Simulation summary

When Cs₂AgAuS₂ [Ama2, No. 40] is calculated with PBEsol, the density is 6.260 g/cm³, the mean distance to the nearest neighbour is 2.842 Å, the lattice constant a is 10.48 Å, the lattice constant b is 14.96 Å and the lattice constant c is 8.596 Å.
We ran r²SCAN on CoGaAl [P42/mmc] and found that its density is 5.928 g/cm³, its mean distance to the nearest neighbour is 2.424 Å, its lattice constant a is 4.080 Å, its lattice constant c is 5.238 Å and its mean distance from the Co site to its 10 nearest neighbours is 2.463 Å.
When Cs₂SiAsP [Ima2, No. 46] is calculated with HSE06, the density is 3.785 g/cm³, the mean distance to the nearest neighbour is 2.806 Å, the lattice constant a is 6.315 Å, the lattice constant b is 14.46 Å, the lattice constant c is 7.680 Å and the mean distance from the Cs site to its 10 nearest neighbours is 3.797 Å.
When PtAuF₄ [C2/m, No. 12] is calculated with PBEsol, the density is 8.235 g/cm³, the mean distance to the nearest neighbour is 1.963 Å, the lattice constant a is 6.962 Å and the β of the conventional cell is 107.9 °.